| Formula | Symmetry | Case | Functional | Result |
|---|---|---|---|---|
| Se2O5 | P21/c | (100) surface, ending in 2 O over 3 O, from the bulk band edges | r²SCAN+rVV10 | ionization potential 8.50 eV |
| BaY2Si2O7F2 | P-1 | (001) surface, ending in Y over F | r2SCAN | theoretical gap at face 5.04 eV |
| MgTiZn2 | P4/mmm | (100)-oriented surface, TiZn termination above MgZn | r2SCAN | work function 4.25 eV |
| CaNiIn4 | Cmcm | (010)-oriented surface, half a plane of In termination above In | r2SCAN | work function 4.08 eV |
| SrAu2Ge2 | I4/mmm | (001)-oriented surface, half a plane of Au termination above Ge | r2SCAN | surface energy 0.89 J/m² |
| 15R-SiC | R3m | N dopant on a C site (N_C), site 3a at 0 0 0.58, in the growth that favours it most | r²SCAN with HSE06 band edges | formation energy with Fermi level in mid gap 0.12 eV |
| InSe | C2/m | - | r²SCAN+rVV10 | layer thickness between outermost nuclei 3.38 Å; layer spacing in the crystal 5.19 Å; shortest contact between layers 3.44 Å |
| Cu2ZnSiTeS3 | Cm | (110) surface, ending in half a plane of Zn over S, from the bulk band edges | HSE06 | electron affinity 4.10 eV |